[r2SCAN+rVV10] F-43m ZnS(110) on P-3m1 Pr2O2S(01-11): work of separation W_sep = 0.75 J/m^2, shortest interfacial contact distance = 1.98 Å, dipole potential step across the interface = 1.16 eV